Calculated properties

| Compound | System | Theory | Remark | Result |
|---|---|---|---|---|
| the reaction cyclo[CH2CH2CH2CHCH]* → cyclo[CH2CH2CHCHCH]* + H* on Ni/Si-terminated NiSi(111) | - | harmonic transition-state theory on rev-vdW-DF2 | this method missed its lab check on barriers | 200 °C forward rate constant, log10(k/s⁻¹) 2.7; 300 °C forward rate constant, log10(k/s⁻¹) 4.6; 400 °C forward rate constant, log10(k/s⁻¹) 6.0; log10 kb (s⁻¹ per site, unit coverages) at 300 °C -1.2; log10 of the reactive sticking coefficient at 300 °C 0.0 |
| bare Ru(0001) slab | reaction [C6H13S]* + Hf(NMe2)4 → NMe2* + [C6H13S]Hf(NMe2)3 (Hf(NMe2)4 = tetrakis(dimethylamido)hafnium) at a full inhibitor layer of hexanethiol (bound by HexSH → C6H13S* + ½ H2; 5.7 per nm²), 1.57 nm² cell, gas at 10 Pa | transition-state theory on rev-vdW-DF2//r2SCAN+rVV10 | not checked against measurements; from a constrained structure, not a true saddle; the final products' energy is unknown; with estimated vibrations | log10(net TOF / s⁻¹) at 150 °C, without competing reactions -94.8; log10(net TOF / s⁻¹) at 250 °C, without competing reactions -78.0; log10(net TOF / s⁻¹) at 350 °C, without competing reactions -66.5 |
| CH3NC(CH3)NCH2(ads) → CH3NC(CH3)NCH(ads) + H(ads) on the Rh(111) surface | - | RPBE//rev-vdW-DF2 | not checked against measurements | reaction energy at infinite separation of the adsorbed species 0.04 eV |
| heavily thallium-doped germanium (Fd-3m, 3.12% of sites substituted, 1.4×10²¹ cm⁻³) | periodic array of neutral dopants, at the undoped r2SCAN lattice, conduction band edge taken at L | r2SCAN | the same calculation in HSE06 missed its lab check | spin-orbit correction to the optical mass of the rigid-band host at equal hole concentration 9 % |
| a-InGaZnO4 (cooling rate 270 K/ps) | Ga atom (bonded to 4 O; 3.54 Å from the defect) at an O vacancy holding one H (charge +1; as H on metal; the missing O was bonded to 2 In, 1 Ga and 1 Zn; nearest metals In at 2.0 Å, Zn at 2.2 Å, In at 2.8 Å, Ga at 3.3 Å and Ga at 3.5 Å) | HSE06 on r2SCAN geometries | such values missed their lab check; a learned potential made the glass; includes a lasting rearrangement of the glass | C_Q(⁷¹Ga) 18.9 MHz |
| *Hf(NH2)Cl4 + *H → *Hf(NH2)Cl3 + *HCl on the mixed Hf/N-terminated HfN(100) surface | - | r2SCAN+rVV10//rev-vdW-DF2 | the same calculation in rev-vdW-DF2 missed its lab check; the program warned about an electronic state; close to its periodic image, so may depend on the cell's size; freeing the products takes more than this barrier; only an estimate, as no saddle converged; a reactant or product has no intact minimum | activation energy Ea (reference: reactants adsorbed separately) 2.33 eV |
| gas-phase dissociative electron attachment e⁻ + Ir(iPr-amd) → Ir + iPr-amd⁻ | iPr-amd: N,N'-diisopropylacetamidinato | ωB97M-V//ωB97X-D3(BJ) | not checked against measurements; includes a large, rough spin-orbit shift | Eth (thermochemical, 0 K) 1.20 eV |
| 4H-SiC | vacancy-boron pair (V_C–B_Si), on the hexagonal site of C and the quasi-cubic site of Si, net spin 1 μB at charge 0 and 0 μB at charge -1 | DD-r2SCAN | such values missed their lab check | PL FWHM (0 K, hole capture, initial charge -1) 0.40 eV |